Simulation summary

Compound  Symmetry  System  Theory  Remark  Result
BiGaIr₂S₆  P2₁/m  vacancy on the Bi sublattice  DFT-HSE06  -  transition level ε(-1/-3) measured from the VBM 0.67 eV; transition level ε(-1/-3) measured down from the CBM 0.98 eV
Ag₂Ga₂SeS₃  C2  Ga on the Ag site  DFT-HSE06  further charges may be stable  transition level ε(+2/0) measured from the VBM 1.32 eV; transition level ε(+2/0) measured down from the CBM 0.71 eV
Sr₂GaGeN  P2₁/m  Li atom occupying a Sr lattice site, 2e Wyckoff site, (x, y, z) = (0.2, 0.25, 0.97)  r2SCAN with HSE06 band edges  -  acceptor ionization energy (0/-1) 0.01 eV; transition level ε(0/-1) measured down from the CBM 0.49 eV
CaMgGe  Pnma  interstitial Ca  r2SCAN with HSE06 band edges  further charges may be stable  transition level ε(+2/+1) measured from the VBM 0.24 eV; transition level ε(+2/+1) measured down from the CBM 0.05 eV; transition level ε(+1/0) measured from the VBM 0.28 eV; donor ionization energy (+1/0) 0.01 eV
AgCuAl₂O₄  P6̄m2  Er atom occupying an Ag lattice site  DFT-HSE06  further charges may be stable; 4f levels left out  transition level ε(+2/+1) measured from the VBM 0.96 eV; transition level ε(+2/+1) measured down from the CBM 1.38 eV; transition level ε(+1/0) measured from the VBM 1.50 eV; donor ionization energy (+1/0) 0.84 eV
GaVO4  C2/m  N on O's site, site 4i at 0.14 0 1.0  DFT-HSE06  -  transition level ε(+3/+2) measured from the VBM 1.46 eV; transition level ε(+3/+2) measured down from the CBM 2.25 eV
alpha-BeCl₂  Ibam  Al atom occupying a Be lattice site  r2SCAN+rVV10 with HSE06 band edges  -  transition level ε(+1/0) measured from the VBM 4.85 eV; donor ionization energy (+1/0) 3.00 eV; acceptor ionization energy (0/-1) 5.67 eV; transition level ε(0/-1) measured down from the CBM 2.18 eV; transition level ε(-1/-2) measured from the VBM 6.82 eV; transition level ε(-1/-2) measured down from the CBM 1.03 eV
Pb₂(BO₃)Br  P321  vacancy on the B sublattice  r2SCAN with HSE06 band edges  further charges may be stable  transition level ε(+2/+1) measured from the VBM 0.57 eV; transition level ε(+2/+1) measured down from the CBM 3.72 eV; transition level ε(+1/-1) measured from the VBM 1.19 eV; transition level ε(+1/-1) measured down from the CBM 3.09 eV; transition level ε(-2/-3) measured from the VBM 2.23 eV; transition level ε(-2/-3) measured down from the CBM 2.05 eV
Cu₂InAlS₄  I4̄2m  Mg atom occupying an In lattice site  r2SCAN with HSE06 band edges  -  acceptor ionization energy (0/-1) 0.14 eV; transition level ε(0/-1) measured down from the CBM 1.62 eV
rutile SnO₂  -  complex formed by a N atom occupying an O lattice site and a Ga atom occupying a Sn lattice site  DFT-r2SCAN  Ga_Sn–N_O(+4) may not be converged; Ga_Sn–N_O(+3) has rearranged away from the named sites  transition level ε(+4/+3) measured from the VBM 0.33 eV
cubic CsK₂Sb  -  K interstitial  r2SCAN+rVV10 with HSE06 band edges  -  transition level ε(+1/0) measured from the VBM 1.76 eV; donor ionization energy (+1/0) 0.01 eV
InGaZnO4  P2/m  Sn on Ga's site next to a vacancy of O, an ordered alloy  DFT-r2SCAN  -  transition level ε(+3/+1) measured from the VBM 0.09 eV